| Crystal | Space group | Case | Functional | Remark | Surface energy γ [J/m2] |
|---|---|---|---|---|---|
| AuIn (0 0 1) | Cmcm | film thickness 10.7 Å | DFT (r2SCAN) | - | 0.8 |
| TiSe | P-6m2 | (11-20) surface, 11.8 Å film | optB86b-vdW | doubtful: it includes the strain energy of another functional's geometry | 1.5 |
| BaZrP2 (11-20) | R-3m | film thickness 9.8 Å | r2SCAN+SOC | doubtful: it includes the strain energy of another functional's geometry | 0.9 |
| FrCuO (1 0 0) | Cmcm | film thickness 15.2 Å | MS0 | doubtful: it includes the strain energy of another functional's geometry | 0.2 |
| VPt4 (1 1 0) | I4/m | film thickness 8.7 Å | DFT (r2SCAN) | - | 2.3 |
| Ni2As (1 1 1) | Fm-3m | film thickness 12.5 Å | MACE-MPA-0 (machine-learned potential) | - | 0.9 |
| Pb2SnS3 (0 1 0) | Pmmn | film thickness 6.2 Å | DFT (r2SCAN) | - | 0.5 |
| CoCu2 (1 1 1) | Fm-3m | film thickness 12.5 Å | DFT-PBEsol | - | 1.2 |
| ScRh3 (3 1 1) | Pm-3m | film thickness 5.8 Å | HISS | doubtful: it includes the strain energy of another functional's geometry | 2.4 |
| MgZr2Ti (1 1 0) | P4/mmm | film thickness 4.3 Å | hybrid DFT (HSE06) | doubtful: it includes the strain energy of another functional's geometry | 1.5 |
| MgRuNiGa | F-43m | (110) surface, 8.4 Å film | DFT (r2SCAN) | - | 1.7 |
| Cs2KI3 (10-10) | P-3m1 | film thickness 13.6 Å | r2SCAN+D3(BJ)+SOC | - | 0.3 |
| Fe3CoNi | P4mm | (110) surface, 3.5 Å film | vdW-DF-C09 | doubtful: it includes the strain energy of another functional's geometry | 3.2 |
| ZrS2 (0 0 1) | Fd-3m | film thickness 10.3 Å | MACE-MPA-0+D3(BJ) (machine-learned potential) | - | 0.6 |
| CoGaGe (1 1 0) | F-43m | film thickness 7.9 Å | DFT-PBEsol | - | 1.4 |
| KHBr2 | I4/mcm | (100) surface, 3.6 Å film | PET-MAD-S 1.6 (machine-learned potential) | - | 0.2 |
| La3Y2 (0001) | R-3m | film thickness 14.6 Å | DFT (LDA) | doubtful: it includes the strain energy of another functional's geometry | 0.8 |
| AlBP2 (1 0 0) | Pmn21 | film thickness 12.1 Å | r2SCAN+D3(BJ) | - | 0.8 |
| TiNb2Mo3 (1 1 0) | P4/mmm | film thickness 6.7 Å | PET-OMat-S (machine-learned potential) | - | 2.3 |
| Mg4Ir2GeSi (11-20) | P-6m2 | film thickness 10.5 Å | DFT (r2SCAN) | - | 1.4 |
| Ta5W4Al (1 0 1) | P4/mmm | film thickness 9.6 Å | GAM | doubtful: it includes the strain energy of another functional's geometry | 4.1 |
| V3C (1 1 0) | Cmcm | film thickness 8.4 Å | r2SCAN+rVV10 | - | 3.8 |
| Ru3Ir (1 0 0) | Pmmn | film thickness 6.4 Å | DFT-PBEsol | - | 3.0 |
| Y3Ru2Ni (1 1 0) | P4/mmm | film thickness 9.5 Å | vdW-DF2 | doubtful: it includes the strain energy of another functional's geometry | 1.4 |